Calculated properties

With DFT (PBEsol), we obtain for a 5-atom Al cluster on bare β-Mo2N(001) (lowest heaped or upright form) a shortest Al-Al distance within the cluster of 2.62 Å, a shortest distance to a surface N atom of 1.96 Å, a net Bader charge on the cluster of 2.17 e, a net Hirshfeld spin moment on the cluster of 0.0 μB and an adhesion energy against the free cluster frozen in this shape (positive if bound) of 11.39 eV.
With r2SCAN+rVV10, we obtain for a 4-atom Al cluster on monolayer 1T-PtSe2 (lowest flat-lying form) (remark: the flat form isn't level) a shortest Al-Al distance within the cluster of 2.63 Å, a shortest distance to a surface Se atom of 2.50 Å, a net Bader charge on the cluster of 4.00 e, a net Hirshfeld spin moment on the cluster of 0.0 μB and an adhesion energy against the free cluster frozen in this shape (positive if bound) of 4.38 eV.
With r2SCAN+rVV10, we obtain for 2-atom aluminum nucleus on α-cristobalite SiO2(101) bearing 4.9 single (non-geminal) silanols per nm² (lowest flat-lying form) a shortest Al-Al distance within the cluster of 2.64 Å, a shortest distance to a surface O atom of 2.06 Å, a net Bader charge on the cluster of 0.21 e, a net Hirshfeld spin moment on the cluster of 1.7 μB and an adhesion energy against the free cluster frozen in this shape (positive if bound) of 0.93 eV.
Calculations on Al3/Al(111) (lowest heaped or upright form) with r2SCAN+rVV10 yield a shortest Al-Al distance within the cluster of 2.64 Å, a shortest distance to a surface Al atom of 2.65 Å, a net Hirshfeld spin moment on the cluster of 0.0 μB and an adhesion energy against the free cluster frozen in this shape (positive if bound) of 4.42 eV.
Calculations on a 4-atom Al cluster on Rh(111) (lowest flat-lying form) with DFT (PBEsol) yield a shortest Al-Al distance within the cluster of 2.75 Å, a shortest distance to a surface Rh atom of 2.40 Å, a net Bader charge on the cluster of 4.55 e, a net Hirshfeld spin moment on the cluster of 0.0 μB and an adhesion energy against the free cluster frozen in this shape (positive if bound) of 13.69 eV.
Calculations on Al ad-cluster of 5 atoms on W(110) (lowest flat-lying form) with r2SCAN+rVV10 yield a shortest Al-Al distance within the cluster of 2.65 Å, a shortest distance to a surface W atom of 2.60 Å, a net Bader charge on the cluster of 3.11 e, a net Hirshfeld spin moment on the cluster of 0.0 μB and an adhesion energy against the free cluster frozen in this shape (positive if bound) of 14.39 eV.
With r2SCAN+rVV10, we obtain for the Al_3 cluster on α-Al2O3(0001) hydroxylated with 15.3 bridging OH per nm² (lowest flat-lying form) a shortest Al-Al distance within the cluster of 2.57 Å, a shortest distance to a surface O atom of 2.02 Å, a net Hirshfeld spin moment on the cluster of 0.6 μB and an adhesion energy against the free cluster frozen in this shape (positive if bound) of 1.94 eV.
With r2SCAN+rVV10, we obtain for Al_3 on TiN(111) with the next N plane completely substituted by O (lowest heaped or upright form) (remark: an idealized termination) a shortest Al-Al distance within the cluster of 2.61 Å, a shortest distance to a surface O atom of 1.82 Å, a net Bader charge on the cluster of 3.53 e, a net Hirshfeld spin moment on the cluster of 0.9 μB and an adhesion energy against the free cluster frozen in this shape (positive if bound) of 6.08 eV.
With r2SCAN+rVV10, we obtain for a 4-atom Al cluster on Ru(0001), with a quarter layer of O in hcp hollows (2×2) (lowest flat-lying form) (remark: the slab's magnetism may be an artefact) a shortest Al-Al distance within the cluster of 2.65 Å, a shortest distance to a surface O atom of 1.83 Å, a net Hirshfeld spin moment on the cluster of 0.0 μB and an adhesion energy against the free cluster frozen in this shape (positive if bound) of 11.91 eV.
With r2SCAN+rVV10, we obtain for Al ad-cluster of 6 atoms on Ta(110) (lowest heaped or upright form) a shortest Al-Al distance within the cluster of 2.60 Å, a shortest distance to a surface Ta atom of 2.67 Å, a net Hirshfeld spin moment on the cluster of 0.0 μB and an adhesion energy against the free cluster frozen in this shape (positive if bound) of 14.15 eV.
Calculations on a 2-atom Al cluster on a single sheet of h-BN (lowest heaped or upright form) with r2SCAN+rVV10 yield a shortest Al-Al distance within the cluster of 2.48 Å, a shortest distance to a surface N atom of 3.02 Å, a net Bader charge on the cluster of 0.03 e, a net Hirshfeld spin moment on the cluster of 1.9 μB and an adhesion energy against the free cluster frozen in this shape (positive if bound) of 0.25 eV.
With r2SCAN+rVV10, we obtain for a 2-atom Al cluster on monolayer WSe2 (lowest flat-lying form) a shortest Al-Al distance within the cluster of 2.70 Å, a shortest distance to a surface Se atom of 2.58 Å, a net Bader charge on the cluster of 0.65 e, a net Hirshfeld spin moment on the cluster of 1.3 μB and an adhesion energy against the free cluster frozen in this shape (positive if bound) of 1.20 eV.
With r2SCAN+rVV10, we obtain for a 4-atom aluminum nucleus on the surface of monolayer WS2 (lowest flat-lying form) a shortest Al-Al distance within the cluster of 2.61 Å, a shortest distance to a surface S atom of 2.48 Å, a net Bader charge on the cluster of 1.24 e, a net Hirshfeld spin moment on the cluster of 0.0 μB and an adhesion energy against the free cluster frozen in this shape (positive if bound) of 1.89 eV.
Calculations on a 4-atom Al cluster on Ir(111) (lowest flat-lying form) with r2SCAN+rVV10 yield a shortest Al-Al distance within the cluster of 2.74 Å, a shortest distance to a surface Ir atom of 2.45 Å, a net Bader charge on the cluster of 5.50 e, a net Hirshfeld spin moment on the cluster of 0.0 μB and an adhesion energy against the free cluster frozen in this shape (positive if bound) of 14.07 eV.
Calculations on a 3-atom Al cluster on the bare GaN(10-10) surface (lowest heaped or upright form) with r2SCAN+rVV10 yield a shortest Al-Al distance within the cluster of 2.62 Å, a shortest distance to a surface N atom of 1.90 Å, a net Bader charge on the cluster of 1.79 e, a net Hirshfeld spin moment on the cluster of 0.6 μB and an adhesion energy against the free cluster frozen in this shape (positive if bound) of 5.27 eV.
Calculations on a 5-atom Al cluster on Cu(111) (lowest flat-lying form) with r2SCAN+rVV10 yield a shortest Al-Al distance within the cluster of 2.65 Å, a shortest distance to a surface Cu atom of 2.39 Å, a net Bader charge on the cluster of 3.10 e, a net Hirshfeld spin moment on the cluster of 0.0 μB and an adhesion energy against the free cluster frozen in this shape (positive if bound) of 9.85 eV.